Computed values

BEEF-vdW predicts that cubic Ba₂ZrPdO₆ in Fm3̄m has a lowest zone-centre optic mode frequency (negative when imaginary) of 101.0 cm^-1.
HSE06 gives rhombohedral Nb₂AuC in R3̄m (remark: without LO-TO splitting) a highest optical phonon frequency at Γ of 668 cm^-1.